LAK with a full core hole on r²SCAN geometries predicts that an O atom (neighbours Ga at 1.88 Å (which has 4 O), Ga at 1.94 Å (4 O), In at 2.16 Å (5 O), Zn at 2.29 Å (4 O); 2.33 Å from the defect) at an O vacancy (charge +2; the missing O was bonded to 2 Ga and 1 Zn; nearest metals Zn at 2.2 Å, Ga at 2.3 Å, Ga at 2.3 Å, Ga at 3.0 Å and Ga at 3.2 Å) in In-Ga-Zn oxide (amorphous, 1:2:1 metal atomic ratio) (smeared by 1 eV, energy axis anchored to the peak position measured for ZnO) (remark: such values missed their lab check; a learned potential made the glass) has a X-ray absorption onset E_onset at the O K edge (0.25 Mb criterion) of 532.64 eV, a normalized first moment of the O K-edge XAS spectrum over 528–548 eV of 538.27 eV, an O K-edge XANES peak energy (peak 1 of 2) of 534.9 eV and an energy of the 2nd of 2 peaks in the O K-edge XANES of 537.4 eV.
LAK with a full core hole on r²SCAN geometries predicts that a hydroxyl's O at interstitial H (charge +1) in low-density amorphous structure of InGaZnO4 at 5.53 grams per cubic centimetre (remark: such values missed their lab check; a learned potential made the glass; some sites aren't minima in HSE06; some sites include a lasting rearrangement of the glass) has a photon energy at which the O K-edge absorption cross-section rises to 0.25 Mb (mean of 16 sites, 1 eV broadening, calibrated on the experimental ZnO peak) of 533.48 eV, a minimum O K-edge absorption onset over 16 sites (cross-section threshold 0.25 Mb, 1 eV broadening, calibrated to the measured ZnO peak) of 532.54 eV, a photon energy at which the O K-edge absorption cross-section rises to 0.25 Mb (highest of 16 sites, 1 eV broadening, calibrated on the experimental ZnO peak) of 534.40 eV, an O K-edge onset std. dev. (1σ, 16 sites) of 0.54 eV, an O K-edge NEXAFS centroid position (528 to 548 eV, broadened by 1 eV, energy axis calibrated on the experimental ZnO peak, mean of 16 absorbing sites) of 539.44 eV and an O K-edge XANES centroid energy (min. of 16 sites, range 528–548 eV, broadening 1 eV, calibrated to the expt. ZnO peak) of 539.06 eV.
r²SCAN with a full core hole predicts that an O atom (neighbours Zn at 1.99 Å (which has 5 O), In at 2.16 Å (5 O), In at 2.18 Å (6 O), In at 2.28 Å (5 O)) in amorphous In-Ga-Zn oxide (In:Ga:Zn = 5:1:3) (defect-free, quenched sample 3, 1 eV broadening, energy scale calibrated to ZnO's measured peak) (remark: such values missed their lab check; a learned potential made the glass) has a X-ray absorption onset E_onset at the O K edge (0.25 Mb criterion) of 531.46 eV, a normalized first moment of the O K-edge XAS spectrum over 528–548 eV of 538.40 eV, an O K-edge XANES peak energy (peak 1 of 3) of 532.7 eV, an energy of the 2nd of 3 peaks in the O K-edge XANES of 535.0 eV and an O K-edge XAS peak energy E_peak (3rd of 3) of 538.5 eV.
r²SCAN with a full core hole predicts that a random O atom in non-crystalline In2O3 (no defects introduced) (remark: such values missed their lab check; a learned potential made the glass) has a photon energy at which the O K-edge absorption cross-section rises to 0.25 Mb (mean of 32 sites, 1 eV broadening, calibrated on the experimental ZnO peak) of 531.51 eV, a minimum O K-edge absorption onset over 32 sites (cross-section threshold 0.25 Mb, 1 eV broadening, calibrated to the measured ZnO peak) of 531.03 eV, a photon energy at which the O K-edge absorption cross-section rises to 0.25 Mb (highest of 32 sites, 1 eV broadening, calibrated on the experimental ZnO peak) of 531.97 eV, an O K-edge onset std. dev. (1σ, 32 sites) of 0.27 eV, an O K-edge onset for O bonded to 3 In (σ = 0.25 Mb, 1 eV broadening, calibrated to expt. ZnO peak, avg. of 13 sites) of 531.28 eV and an O K-edge onset for O bonded to 4 In (σ = 0.25 Mb, 1 eV broadening, calibrated to expt. ZnO peak, avg. of 19 sites) of 531.67 eV.